DFT results

According to RPA@r²SCAN, beryllium carbide (Fm3̄m) has a formation energy per atom of -0.36 eV per atom. Measurements on Be2C (Fm-3m) find a formation enthalpy of -28 kcal/mol, or -0.405 eV/atom (298 K).
At the rev-vdW-DF2 level, Ti3In (P4/mmm) shows a formation energy per atom of -0.09 eV per atom.